Computed values

Compound & Space group & Theory & Permittivity at 633 nm (ε1) & Permittivity at 633 nm (ε2) \\
\hline
MgRhAl5 & P4/mmm & DFT-r2SCAN & -14 & 38 \\
tetragonal AgAl2Sc & P4/mmm, #123 & DFT-r2SCAN & -1.7 & 18 \\
monoclinic Hf2N4Sc3 & C2/m, #12 & DFT-r2SCAN & 1.8 & 15 \\
monoclinic NiSbTe & P2_1/c, #14 & DFT-r2SCAN & 3.3 & 27 \\